Q: What does r²SCAN+rVV10 give for an I atom (bonded to Ti) of intact adsorbed TiI4 on clean α-Al$_{2}$O$_{3}$(0001) (adsorbed at an areal density of 0.73/nm²) (remark: partly dissociated, with a bond stretched by over 18%; at best metastable, as a reacted form is lower)?
A: The d_I-Ti is 2.73 Å and the height relative to the topmost heavy atom of the surface before adsorption is 2.8 Å.

Task: estimate the r²SCAN+rVV10 result for an I atom (in I3Ti; bonded to Ti) of reacted TiI4 (split into I3Ti (on Hf and O) and I (on Hf)) on clean ($\bar{1}$11) face of HfO$_{2}$ in the monoclinic phase (adsorbed at an areal density of 0.76/nm²) (remark: other products may be lower).
Answer: d_I-Ti 2.64 Å and height relative to the topmost heavy atom of the surface before adsorption 3.8 Å

Q: What does r²SCAN+rVV10 give for an I atom (bonded to Ti of the surface; one of 4 alike) of intact adsorbed SiI4 on clean TiN(100) surface (adsorbed at an areal density of 0.86/nm²) (remark: partly dissociated, with a bond stretched by over 18%; at best metastable, as a reacted form is lower)?
A: The I(adsorbate)-Ti(surface) bond distance is 2.85 Å and the height relative to the topmost heavy atom of the surface before adsorption is 2.8 Å.